Simulation summary

[SevenNet-l3i5+D3(BJ) (machine-learned potential)] triclinic CuGd3O6 (P-1, No. 2): softest optical mode frequency at q = 0 (negative if unstable) = 76.31 cm^-1
[PBEsol] NaFeO3 (R-3c) (remark: not the ground state): softest optical mode frequency at q = 0 (negative if unstable) = -270.6 cm^-1
[GFN1-xTB (tight binding)] orthorhombic C2NV3 (Immm, No. 71): softest optical mode frequency at q = 0 (negative if unstable) = 164.3 cm^-1
[PBEsol] monoclinic Ba4LuO10Y3 (Cm, No. 8), -3% (010) biaxial strain: softest optical mode frequency at q = 0 (negative if unstable) = 60.71 cm^-1, ε_∞ (isotropic average) = 4.125, directionally averaged long-wavelength refractive index = 2.031
[LDA] AuBr (C2/m), on the lattice of AuI: softest optical mode frequency at q = 0 (negative if unstable) = 50.81 cm^-1
[HSE06] tetragonal Ag4KRb3Se4 (I4mm, No. 107), sheared by +3.6% between the [001] and [110] axes: softest optical mode frequency at q = 0 (negative if unstable) = 36.23 cm^-1
[rVV10] orthorhombic CuMg2O4Zn (Pmm2, No. 25): softest optical mode frequency at q = 0 (negative if unstable) = 18.16 cm^-1
[rVV10] triclinic AgAuN4Te2 (P-1, No. 2): softest optical mode frequency at q = 0 (negative if unstable) = 39.70 cm^-1
[r2SCAN] YAgSSe (Cmm2): softest optical mode frequency at q = 0 (negative if unstable) = 34.62 cm^-1, ε_∞ (isotropic average) = 7.455, directionally averaged long-wavelength refractive index = 2.730
[HSE06] BaNiO2 (Cmcm): softest optical mode frequency at q = 0 (negative if unstable) = -26.07 cm^-1
[PET-MAD-S 1.6 (machine-learned potential)] monoclinic B3N4Ti (Pm, No. 6): softest optical mode frequency at q = 0 (negative if unstable) = 167.0 cm^-1
[PBEsol] trigonal Ga2LaMgNi2 (P-3m1, No. 164): softest optical mode frequency at q = 0 (negative if unstable) = 82.52 cm^-1, ρ_ab (phonon-limited, 300 K) = 23.76 μΩ·cm, c-axis resistivity due to electron-phonon scattering at 300 K = 74.23 μΩ·cm, electron-phonon coupling strength λ = 0.505, electronic MFP λ_e (T = 300 K) = 5.305 nm
[PBEsol] rhombohedral S3Se2Sn5 (R-3m, No. 166), in the unit cell of Pb5S3Se2: softest optical mode frequency at q = 0 (negative if unstable) = -73.42 cm^-1
[PBEsol] tetragonal CuGaMg6 (I4/mmm, No. 139): softest optical mode frequency at q = 0 (negative if unstable) = 53.74 cm^-1
[PBEsol] tetragonal lithium cyanamide (I4/mmm, No. 139): softest optical mode frequency at q = 0 (negative if unstable) = 282.7 cm^-1, average lattice thermal conductivity at 300 K = 14.64 W/m-K, lattice contribution to the thermal conductivity normal to the c axis at 300 K = 15.43 W/m-K, c-axis lattice thermal conductivity at 300 K = 13.06 W/m-K, Tr(κ_L)/3 at 300 K with zero isotopic mass variance = 14.91 W/m-K
[MEAM (force field)] L10 CoPt (P4/mmm), -1% uniaxial strain along [001]: softest optical mode frequency at q = 0 (negative if unstable) = 179.8 cm^-1
[LDA+U] cubic BaMoO6SrZn (F-43m, No. 216): softest optical mode frequency at q = 0 (negative if unstable) = -103.3 cm^-1, ε_∞ (isotropic average) = 5.197, directionally averaged long-wavelength refractive index = 2.280, birefringence (n_e − n_o) = 0.000
[PET-OMat-S (machine-learned potential)] rhombohedral AlBP2 (R3m, No. 160), ε = +2% along [0001], all other strain components zero: softest optical mode frequency at q = 0 (negative if unstable) = 166.1 cm^-1
[PBEsol] orthorhombic IrPt2 (Immm, No. 71): softest optical mode frequency at q = 0 (negative if unstable) = 108.7 cm^-1
[BEEF-vdW] tetragonal tungsten digermanide (I4/mmm, No. 139): softest optical mode frequency at q = 0 (negative if unstable) = 165.0 cm^-1
[PBEsol] α-cristobalite SiO2 (P41212), +1% biaxial strain in the (001) plane: softest optical mode frequency at q = 0 (negative if unstable) = 38.43 cm^-1
[PET-OMat-S (machine-learned potential)] tetragonal RuSc2Zn2 (I4/mmm, No. 139): softest optical mode frequency at q = 0 (negative if unstable) = 107.3 cm^-1
[r2SCAN] orthorhombic N2Ti3Zr (Imma, No. 74): softest optical mode frequency at q = 0 (negative if unstable) = 68.77 cm^-1
[PET-OMAD-S (machine-learned potential)] rhombohedral CsScSe2 (R-3m, No. 166): softest optical mode frequency at q = 0 (negative if unstable) = 63.69 cm^-1, average lattice thermal conductivity at 300 K = 2.432 W/m-K, lattice contribution to the thermal conductivity normal to the c axis at 300 K = 2.692 W/m-K, c-axis lattice thermal conductivity at 300 K = 1.913 W/m-K, Tr(κ_L)/3 at 300 K with zero isotopic mass variance = 2.446 W/m-K
[HSE06] SrIrRhS6 (P312): softest optical mode frequency at q = 0 (negative if unstable) = -167.0 cm^-1
[r2SCAN] tetragonal GePTa (P4/nmm, No. 129): softest optical mode frequency at q = 0 (negative if unstable) = 89.06 cm^-1
[PBEsol] rhombohedral AuCuGaLa (R3m, No. 160): softest optical mode frequency at q = 0 (negative if unstable) = 79.11 cm^-1, ρ_ab (phonon-limited, 300 K) = 45.27 μΩ·cm, c-axis resistivity due to electron-phonon scattering at 300 K = 161.1 μΩ·cm, electron-phonon coupling strength λ = 1.022, electronic MFP λ_e (T = 300 K) = 3.256 nm
[HSE06] rhombohedral AlCHf2 (R-3m, No. 166), in the unit cell of Hf2GaC: softest optical mode frequency at q = 0 (negative if unstable) = 134.4 cm^-1
[HSE06] rhombohedral TaW4 (R-3m, No. 166): softest optical mode frequency at q = 0 (negative if unstable) = 171.2 cm^-1
[r2SCAN+D4] monoclinic Al2O5SrZn (C2, No. 5): softest optical mode frequency at q = 0 (negative if unstable) = 31.44 cm^-1, ε_∞ (isotropic average) = 3.320, directionally averaged long-wavelength refractive index = 1.822
[optPBE-vdW] rhombohedral Hf2MnV3 (R-3m, No. 166): softest optical mode frequency at q = 0 (negative if unstable) = 140.8 cm^-1
[HISS] rhombohedral CuNiSi4 (R-3m, No. 166): softest optical mode frequency at q = 0 (negative if unstable) = 85.34 cm^-1